the reaction MoOBr2* → MoBr2* + O* on Mo(110) by harmonic transition-state theory on rev-vdW-DF2 (remark: this method missed its lab check on barriers; the saddle has no imaginary mode on a rigid slab; the barrier may be too low, as DFT didn't follow the whole path) -> log10 of the forward rate constant in s⁻¹ (200 °C) 12.2, log10 of the forward rate constant in s⁻¹ (300 °C) 12.2, log10 of the forward rate constant in s⁻¹ (400 °C) 12.2, log10 of the backward rate constant in s⁻¹ (300 °C, per site at unit coverages) 6.4
decomposition of surface-bound SiH<sub>2</sub>F to surface-bound SiH<sub>2</sub> and fluorine adatom on Ir(211) by harmonic transition-state theory on optB88-vdW//rev-vdW-DF2 (remark: the same calculation in rev-vdW-DF2 missed its lab check on barriers; a pose with a barely broken bond is lower) -> log10 of the forward rate constant in s⁻¹ (200 °C) 3.4, log10 of the forward rate constant in s⁻¹ (300 °C) 5.0, log10 of the forward rate constant in s⁻¹ (400 °C) 6.1
the reaction SiH* → H* + Si* on Rh(111) precovered with 7.0 SiCl per nm², 1.01 nm² cell by harmonic transition-state theory on r2SCAN+rVV10//rev-vdW-DF2 (remark: the same calculation in rev-vdW-DF2 missed its lab check on clean surfaces' barriers; the barrier may be too high, as the path starts above the reactants' lowest state; the layer rearranges into a higher form than its reference, and a lower one may exist; the slab's lower magnetic state isn't used) -> log10 of the forward rate constant in s⁻¹ (200 °C) 2.9, log10 of the forward rate constant in s⁻¹ (300 °C) 4.7, log10 of the forward rate constant in s⁻¹ (400 °C) 6.0, log10 of the backward rate constant in s⁻¹ (300 °C, per site at unit coverages) 4.4
the reaction CH3O* → HCHO* + H* on Si/Ti-terminated C54-TiSi2(131) (axes a < b < c) by harmonic transition-state theory on optB88-vdW//rev-vdW-DF2 (remark: the same calculation in rev-vdW-DF2 missed its lab check on barriers; the surface itself rearranges; the barrier may be too low, as DFT didn't follow the whole path) -> log10 of the forward rate constant in s⁻¹ (200 °C) -1.9, log10 of the forward rate constant in s⁻¹ (300 °C) 0.4, log10 of the forward rate constant in s⁻¹ (400 °C) 2.0, log10 of the backward rate constant in s⁻¹ (300 °C, per site at unit coverages) 5.2
the reaction Ru(EtCp)2* → Ru(EtCp)* + (EtCp)* on Ru(10-15) precovered with 1.2 (EtCp) per nm², 1.69 nm² cell by harmonic transition-state theory on r2SCAN+rVV10//rev-vdW-DF2 (remark: the same calculation in rev-vdW-DF2 missed its lab check on clean surfaces' barriers; an adsorbed state may be short-lived; may be too fast, as any rise to the separated fragments isn't counted) -> log10 of the forward rate constant in s⁻¹ (200 °C) 12.8, log10 of the forward rate constant in s⁻¹ (300 °C) 12.8, log10 of the forward rate constant in s⁻¹ (400 °C) 12.8
reaction Mo(N(CH3)2)2(NH3)* → Mo(N(CH3)2)(NH3)* + N(CH3)2* on Mo/N-terminated β-Mo2N(001) by harmonic transition-state theory on optB88-vdW//rev-vdW-DF2 (remark: the same calculation in rev-vdW-DF2 missed its lab check on barriers) -> log10 of the forward rate constant in s⁻¹ (200 °C) 1.8, log10 of the forward rate constant in s⁻¹ (300 °C) 3.8, log10 of the forward rate constant in s⁻¹ (400 °C) 5.3, log10 of the backward rate constant in s⁻¹ (300 °C, per site at unit coverages) 9.9
reaction Ru(acac)3* → Ru(CH3C(O)CC(CH3)O)(acac)2* + H* on Ru/Si-terminated CsCl-type RuSi(110), acac: acetylacetonate by harmonic transition-state theory on r2SCAN+rVV10//rev-vdW-DF2 (remark: the same calculation in rev-vdW-DF2 missed its lab check on barriers; the barrier may be too low, as DFT didn't follow the whole path) -> log10 of the forward rate constant in s⁻¹ (200 °C) 5.4, log10 of the forward rate constant in s⁻¹ (300 °C) 6.9, log10 of the forward rate constant in s⁻¹ (400 °C) 8.0, log10 of the backward rate constant in s⁻¹ (300 °C, per site at unit coverages) -6.6, log10 of the reaction probability per collision from the gas (300 °C) -4.1
reaction Al(C2H5)(MeCp)* → Al(C2H5)* + (MeCp)* on Al/Sc-terminated Al3Sc(111) by harmonic transition-state theory on optB88-vdW//rev-vdW-DF2 (remark: the same calculation in rev-vdW-DF2 missed its lab check on barriers) -> log10 of the forward rate constant in s⁻¹ (200 °C) 11.0, log10 of the forward rate constant in s⁻¹ (300 °C) 11.2, log10 of the forward rate constant in s⁻¹ (400 °C) 11.3, log10 of the backward rate constant in s⁻¹ (300 °C, per site at unit coverages) 4.8